When Pt2RbS3 (space group R-3m) (keeping the KPt2S3 lattice) is calculated with HSE06@PBE, the calculated band gap is 2.07 eV.
Measurements on SrMnO3 (cubic perovskite, Pm-3m) find an ordered moment of 2.6 μB (for Mn). When 4H-strontium manganite is calculated with HSE03 (remark: not the ground state), the largest spin moment on one atom is 2.898 μB.
When CrAuS2 (space group R-3m) is calculated with PBEsol (remark: not the ground state), the net magnetic moment is 0.75 μB/atom.
When RuZrN2 (space group P-3m1) is calculated with optB86b-vdW, the density of states within about 0.2 eV of the Fermi level is 0.702 states/eV per atom.
When ordered Cd0.5Zn0.5Te (space group R3m) is calculated with LDA, the lattice constant a is 4.376 Å, the lattice constant c is 21.60 Å, the density is 6.022 g/cm³, the mean distance to the nearest neighbour is 2.644 Å, the shortest distance from Cd to its first shell of neighbours is 2.739 Å and the longest distance from Cd to its first shell of neighbours is 2.762 Å.
When Sc2YBN4 (space group I-4m2) is calculated with PBEsol, the volume is 11.2 Å³/atom.
We ran PBEsol on Pt3Cs2S2Se2 (space group Fmm2) ((001) biaxial strain, ε = -2%) and found that its lattice constant a is 6.379 Å, its lattice constant b is 10.88 Å, its lattice constant c is 14.05 Å, its density is 7.314 g/cm³, its mean distance to the nearest neighbour is 2.654 Å and its shortest distance from Pt to its first shell of neighbours is 2.326 Å.
We ran GLLB-SC on ordered CuCl0.25I0.75 (space group Cm) and found that its mean electron effective mass is 0.24 m_e.